Calculated properties

Task: estimate the GW (G₀W₀@PBE) result for anatase HfO2 (I41/amd).
Answer: calculated band gap 6.28 eV
When HfO2 (monoclinic, P21/c) is measured, the band gap is 5.7 eV.

Task: estimate the HSE06 result for InGaAs2 (No. 160) (in the InGaP2 lattice).
Answer: calculated band gap 0.86 eV
When Ga0.5In0.5As (alloy, F-43m) is measured, the band gap is 0.72 eV (polycrystal, 300 K, direct, n = 5e16 to 2.5e18 cm-3, photoconductivity).